First-principles data

Formula & Space group & Method & Optimally tuned short-range exact-exchange fraction [%] & Spread of the Wannier function used for tuning [Å²] \\
\hline
PbS & C2/m & an optimally tuned hybrid (PBE-based) & 24.4 & 3.74 \\